## ordered Ta0.75Nb0.25 in P4/mmm
r2SCAN results
formation energy: 0.0 eV atom⁻¹

## Nb3Br7Cl in P3m1
r²SCAN+rVV10 results
formation energy: -1.2 eV atom⁻¹

## W2Co5Rh in Amm2
r2SCAN results
bulk modulus K: 252 GPa

## AgNi4La2As3 in P-4m2
r2SCAN results
Re(ε) at 633 nm: 2.9
imaginary part of the dielectric constant at a wavelength of 633 nm: 17

## NbV3W2 in Cmmm
r2SCAN results
ρλ product along the least favorable axis: 6.47 ×10⁻¹⁶ Ω m²

## BaPbMnS3 in Cmcm
r²SCAN+rVV10 results
electron effective mass m*: 0.86 mₑ

## LuScO2I2 in C2/m
r²SCAN+rVV10 results
magnitude of the Sc quadrupole coupling constant: 23.6 MHz
frequency of the uppermost Sc NQR line: 4.99 MHz

## Ag2Sr3Br8 in C2/m
r²SCAN+rVV10 results
cell volume per atom: 33 Å3/atom

## La6GeP2Se3 in C2/m
r²SCAN+rVV10 results
reflectance at 450 nm: 30 %
reflectance at 550 nm: 24 %
reflectance at 633 nm: 22 %
reflectance at 650 nm: 22 %

## PtZnLa2O6 in R-3
r2SCAN results
effective mass of conduction electrons within the a–b plane: 1.3 mₑ
electron effective mass along c: 1.1 mₑ

## Mn3Fe5 in Cmmm
r2SCAN results
⟨q_Bader⟩(Mn): 0.18 e
⟨q_Bader⟩(Fe): -0.11 e

## IrScLa in Pnma
r2SCAN results
cell volume per atom: 24 Å3/atom